DFT results

When BeSnN₂ (space group Pna2₁, No. 33) is calculated with r2SCAN, the wavenumber of the most intense Raman band is 590 cm-1, the percentage of the total Raman spectral area in the strongest line is 50, the scattering efficiency of the most intense Raman band is 1800 ×10⁻⁹ per cm per sr, the sum of the scattering efficiencies of all Raman lines is 3600 ×10⁻⁹ per cm per sr and the isotropic average of the electronic dielectric tensor is 6.05. We ran r2SCAN on Bi₁₄WO₂₄ (space group P1, No. 1) and found that its wavenumber of the most intense Raman band is 143 cm-1, its percentage of the total Raman spectral area in the strongest line is 30, its scattering efficiency of the most intense Raman band is 1300 ×10⁻⁹ per cm per sr, its sum of the scattering efficiencies of all Raman lines is 4300 ×10⁻⁹ per cm per sr and its isotropic average of the electronic dielectric tensor is 5.13.